First-principles data

An Al–vacancy defect pair (Al(Si)–V(O)) in alpha-quartz O2Si in P3221 (charge 0, spin 1/2, about C1 symmetry, nucleus: O with 2 Si at 1.60 to 1.62 Å, 1.6 Å from the atom with the most spin, the lower in isotropic coupling's size of 2 such) was studied in PBEsol on HSE06 geometries (remark: this charge is never the stable one), where its ¹⁷O Fermi contact term equals -34.7 MHz, its anisotropic ¹⁷O hyperfine coupling constant b (A∥ = a + 2b) equals -12.0 MHz, its ¹⁷O CQ equals -5.08 MHz and its Voronoi spin population of the atom equals 0.074 electrons. A N–N defect pair (N(O)–N(O)) in monoclinic HfO2 (charge -1, spin 1/2, on the O site with 4 Hf at a mean 2.20 Å and the O site with 4 Hf at a mean 2.20 Å, about Ci symmetry, nucleus: O with 3 Hf at 2.04 to 2.15 Å, 2.97 Å from the atom with the most spin, mean of 2 alike) was studied in DD-PBE0 on HSE06 geometries (remark: this charge is never the stable one), where its ¹⁷O Fermi contact term equals -2.25 MHz, its anisotropic ¹⁷O hyperfine coupling constant b (A∥ = a + 2b) equals -2.14 MHz, its ¹⁷O CQ equals -0.71 MHz and its Voronoi spin population of the atom equals 0.013 electrons.